Calculated properties

Formula, Space group, Case, Method, Remark, Result
rhombohedral VCuN2, R-3m, -, r2SCAN+D3(BJ)-ATM, -, electronic DOS in a window of about ±0.2 eV centered on the Fermi energy 0.400 states/eV per atom; mean carrier speed at the Fermi energy 2.419 10⁵ m/s
Sr2Ag, I4/mmm, on the lattice of Ba2Ag, r2SCAN+D4, doubtful, electronic DOS in a window of about ±0.2 eV centered on the Fermi energy 0.990 states/eV per atom
hexagonal SnOsZr, P-62m, -, BEEF-vdW, -, electronic DOS in a window of about ±0.2 eV centered on the Fermi energy 0.455 states/eV per atom
CaAg4P2, Cmmm, at 5 GPa, DFT-LDA, -, electronic DOS in a window of about ±0.2 eV centered on the Fermi energy 0.233 states/eV per atom